First-principles data

r²SCAN run on tetragonal In1 Mg1 Rh1 (#131) finished: ħω_p = 5.95 eV, Fermi velocity vF (rms) = 9.45 ×10⁵ m/s, product of resistivity and mean free path = 13.4 ×10⁻¹⁶ Ω m², minimum plasma energy ħω_p = 4.35 eV, ωp,max = 6.61 eV, ρ0λ along the best axis = 10.9 ×10⁻¹⁶ Ω m²